Computed values

Task: estimate the r²SCAN result for SnGe₅SeTe₅ in #8 (-1.5% [001] uniaxial strain).
Answer: longest center-to-vertex distance in the Sn coordination polyhedron 3.379 angstrom and avg. transverse strain εT 0.635 %

Task: estimate the r²SCAN result for In5Sn2 in C2/m (+0.5% uniaxial strain along [100]).
Answer: longest center-to-vertex distance in the Sn coordination polyhedron 3.452 angstrom and avg. transverse strain εT -0.152 %